First-principles data

Within r2SCAN, intermetallic Ba2InGa4Sn3 [P-4m2] is found to have a N(E_F) including spin-orbit coupling of 0.28 per eV per atom.
Within r2SCAN, intermetallic La2MnIr3 [R-3m] is found to have a N(E_F) including spin-orbit coupling of 0.65 per eV per atom and a cohesive energy with SOC of 5.72 eV per atom.
Within r2SCAN, intermetallic Mg3AgBi [P2_1/m] is found to have a N(E_F) including spin-orbit coupling of 0.33 per eV per atom.
Within r2SCAN, intermetallic Sc2HfRh9 [P4/mmm] is found to have a N(E_F) including spin-orbit coupling of 0.94 per eV per atom and a cohesive energy with SOC of 5.80 eV per atom.